{"formula": "iridium", "xc": "HISS", "mean density of states in a window of roughly ±0.2 eV centred on EF [states/eV per atom]": 0.642, "Fermi-surface average of vF [10⁵ m/s]": 10.21}
{"formula": "Sc₂NS", "sg": "R3m", "xc": "PBEsol", "elastic modulus C13 [GPa]": 74.83, "elastic modulus C33 [GPa]": 322.7, "elastic modulus C44 [GPa]": 106.2, "orientationally averaged unscreened plasma frequency [eV]": 3.427, "in-plane Drude plasma frequency [eV]": 4.005, "free-carrier plasma energy in the c direction [eV]": 1.777}